Ti4GaSnN2 (P-6m2)
functional: r2SCAN
mean Bader atomic volume of titanium: 9.9 Å3
mean Bader atomic volume of gallium: 21.4 Å3
mean Bader atomic volume of tin: 24.2 Å3
mean Bader atomic volume of nitrogen: 11.7 Å3

Ti2Nb2C3 (C2/m)
functional: r2SCAN
mean Bader atomic volume of titanium: 9.0 Å3
mean Bader atomic volume of niobium: 14.8 Å3
mean Bader atomic volume of carbon: 12.3 Å3